* surface reaction Hf(NH)I3(ads) → Hf(HI)NI2(ads) on HfN(100) with Hf/N termination: rev-vdW-DF2 (remark: the program warned about an electronic state) dTS(N-H), breaking bond 3.06 angstrom, I-H bond length in the transition state (forming bond) 1.63 angstrom, magnitude of the imaginary vibrational wavenumber at the saddle point, slab kept rigid 138 1/cm, net Bader charge of the adsorbate at the transition state -0.87 e, ΔE_ZPE‡ for the forward reaction -0.11 eV
* NH2* + O* → NH* + OH* step on the (110) surface of W: rev-vdW-DF2 dTS(N-H), breaking bond 1.40 angstrom, H-O bond length in the transition state (forming bond) 1.20 angstrom, magnitude of the imaginary vibrational wavenumber at the saddle point, slab kept rigid 1403 1/cm, net Bader charge of the adsorbate at the transition state -1.62 e, ΔE_ZPE‡ for the forward reaction -0.17 eV
* reaction NH2* + NH* → NH3* + N* on Mo/N-terminated β-Mo2N(001): rev-vdW-DF2 dTS(N-H), breaking bond 1.20 angstrom, N-H bond length in the transition state (forming bond) 1.45 angstrom, magnitude of the imaginary vibrational wavenumber at the saddle point, slab kept rigid 991 1/cm, net Bader charge of the adsorbate at the transition state -1.25 e, ΔE_ZPE‡ for the forward reaction -0.13 eV
* surface reaction HN(CH3)2* → N(CH3)2* + H* on the Al-terminated γ-TiAl(110) surface: rev-vdW-DF2 dTS(N-H), breaking bond 1.52 angstrom, magnitude of the imaginary vibrational wavenumber at the saddle point, slab kept rigid 1285 1/cm, net Bader charge of the adsorbate at the transition state -0.85 e, ΔE_ZPE‡ for the forward reaction -0.27 eV
* the reaction (CH3)3CNH* → (CH3)3CN* + H* on Al-terminated Al3Ta(110): rev-vdW-DF2 dTS(N-H), breaking bond 1.50 angstrom, magnitude of the imaginary vibrational wavenumber at the saddle point, slab kept rigid 1305 1/cm, net Bader charge of the adsorbate at the transition state -1.47 e, ΔE_ZPE‡ for the forward reaction -0.23 eV
* loss of one H atom from adsorbed CH3NH2 to the Co/Si-terminated CoSi2(110) surface, leaving CH3NH* and H*: rev-vdW-DF2 dTS(N-H), breaking bond 1.35 angstrom, magnitude of the imaginary vibrational wavenumber at the saddle point, slab kept rigid 1165 1/cm, net Bader charge of the adsorbate at the transition state -0.37 e, ΔE_ZPE‡ for the forward reaction -0.20 eV
* CHNH2(ads) → CHNH(ads) + H(ads) on Si-terminated RhSi(011) (MnP type, axes b < a < c): rev-vdW-DF2 (remark: the barrier may be too low, as DFT didn't follow the whole path) dTS(N-H), breaking bond 1.59 angstrom, magnitude of the imaginary vibrational wavenumber at the saddle point, slab kept rigid 410 1/cm, net Bader charge of the adsorbate at the transition state -0.47 e, ΔE_ZPE‡ for the forward reaction -0.19 eV
* the reaction CH3C(CH2)NH* → CH3C(CH2)N* + H* on Si-terminated NiSi2(111): rev-vdW-DF2 dTS(N-H), breaking bond 1.50 angstrom, magnitude of the imaginary vibrational wavenumber at the saddle point, slab kept rigid 1389 1/cm, net Bader charge of the adsorbate at the transition state -1.29 e, ΔE_ZPE‡ for the forward reaction -0.21 eV
* loss of one H atom from adsorbed NHNH to the N/Ti-terminated TiN(100) surface, leaving NHN* and H*: rev-vdW-DF2 dTS(N-H), breaking bond 1.36 angstrom, magnitude of the imaginary vibrational wavenumber at the saddle point, slab kept rigid 1313 1/cm, net Bader charge of the adsorbate at the transition state -0.73 e, ΔE_ZPE‡ for the forward reaction -0.14 eV
* surface reaction Ta(NH3)I3(a) → Ta(NH2)I3(a) + H(a) on the N termination of ε-TaN(10-11): rev-vdW-DF2 (remark: further bonds break past the saddle) dTS(N-H), breaking bond 1.43 angstrom, magnitude of the imaginary vibrational wavenumber at the saddle point, slab kept rigid 1379 1/cm, net Bader charge of the adsorbate at the transition state -0.16 e, ΔE_ZPE‡ for the forward reaction -0.18 eV
* reaction between surface-bound NH3 and one bromine adatom that leaves NH2 and HBr adsorbed on the Si-terminated (10-11) face of hexagonal MoSi2: rev-vdW-DF2 dTS(N-H), breaking bond 1.55 angstrom, H-Br bond length in the transition state (forming bond) 1.57 angstrom, magnitude of the imaginary vibrational wavenumber at the saddle point, slab kept rigid 400 1/cm, net Bader charge of the adsorbate at the transition state -0.72 e, ΔE_ZPE‡ for the forward reaction -0.19 eV
* NHN(a) → N2(a) + H(a) on the Ir(111) facet: rev-vdW-DF2 (remark: the saddle is mainly another motion than the bond's breaking) dTS(N-H), breaking bond 1.07 angstrom, magnitude of the imaginary vibrational wavenumber at the saddle point, slab kept rigid 130 1/cm, net Bader charge of the adsorbate at the transition state -0.14 e, ΔE_ZPE‡ for the forward reaction -0.08 eV
* *NH3 + *I → *NH2 + *HI on the mixed Al/Ir-terminated IrAl(110) surface: rev-vdW-DF2 dTS(N-H), breaking bond 1.81 angstrom, H-I bond length in the transition state (forming bond) 1.73 angstrom, magnitude of the imaginary vibrational wavenumber at the saddle point, slab kept rigid 227 1/cm, net Bader charge of the adsorbate at the transition state -0.41 e, ΔE_ZPE‡ for the forward reaction -0.19 eV
* NH3* + O* → NH2* + OH* on Ru(10-15) (8.9 O/nm² precoverage), lateral cell area: 1.35 nm²: rev-vdW-DF2 (remark: the layer rearranges into a higher form than its reference, and a lower one may exist; the search may have missed a lower arrangement of the layer) dTS(N-H), breaking bond 1.90 angstrom, H-O bond length in the transition state (forming bond) 1.01 angstrom, magnitude of the imaginary vibrational wavenumber at the saddle point, slab kept rigid 108 1/cm, net Bader charge of the adsorbate at the transition state -0.71 e, ΔE_ZPE‡ for the forward reaction -0.11 eV
* reaction CNH2* → CNH* + H* on Si-terminated ZrSi2(021) (axes c < a < b): rev-vdW-DF2 dTS(N-H), breaking bond 1.51 angstrom, magnitude of the imaginary vibrational wavenumber at the saddle point, slab kept rigid 954 1/cm, net Bader charge of the adsorbate at the transition state -1.49 e, ΔE_ZPE‡ for the forward reaction -0.23 eV
* H transfer from adsorbed CHNH2 to the Si/Ti-terminated C54-TiSi2(131) surface (unit cell with a < b < c) to give CHNH* and H*: rev-vdW-DF2 dTS(N-H), breaking bond 1.44 angstrom, magnitude of the imaginary vibrational wavenumber at the saddle point, slab kept rigid 1163 1/cm, net Bader charge of the adsorbate at the transition state -1.41 e, ΔE_ZPE‡ for the forward reaction -0.20 eV